1. Ga3Se2S, ultrathin sheet, in-plane εxx = εyy = +3%: PBE ionization potential 5.84 eV
2. GeBi2Se2Te2, ultrathin sheet: RPBE (remark: doubtful) ionization potential 4.74 eV
3. Sn3GeS8, ultrathin sheet: HSE06 ionization potential 7.19 eV
4. Sn5S9Se, ultrathin sheet: HSE06@PBE (remark: doubtful) ionization potential 6.89 eV
5. InGaSSe, ultrathin sheet, in-plane εxx = εyy = -1.5%: HSE06@PBE (remark: doubtful) ionization potential 6.02 eV
6. AlN, ultrathin sheet: PBE ionization potential 5.32 eV
7. VReSe2S2, ultrathin sheet: r²SCAN (remark: doubtful) ionization potential 5.53 eV
8. Sn2Ge2Se5S3, sheet, -2.4% biaxial strain in its plane: LDA (remark: doubtful) ionization potential 5.93 eV